formula  case  functional  transition level above valence band (+1/-1) [eV]  transition level below conduction band (+1/-1) [eV]
chalcopyrite CuInTe2  interstitial hydrogen (H(i))  r²SCAN+rVV10 with HSE06 band edges  0.53  0.49